Calculated properties

1. Mn2Fe3Ge3 (R-3m, no. 166): DFT (LDA) (remark: doubtful: it includes the strain energy of another functional's geometry) mixing enthalpy with respect to Im-3m Mn5Ge3 and Im-3m Fe5Ge3 -45.20 meV/atom